First-principles data

When the (001) surface of CrCo2 (space group Cmcm) (3.9 Å film) is calculated with PBEsol (remark: doubtful), the surface energy is 3.02 J m-2.